Computed values

1. tetragonal ScAuIn5 in P4/mmm, No. 123: HSE06 DOS within ~0.4 eV of EF 0.372 states/eV per atom
2. orthorhombic GdVO3: PBEsol (remark: not the ground state) DOS within ~0.4 eV of EF 0.891 states/eV per atom, spin polarization around the Fermi energy 6.92 %, largest local spin magnetic moment μ_spin 6.864 μB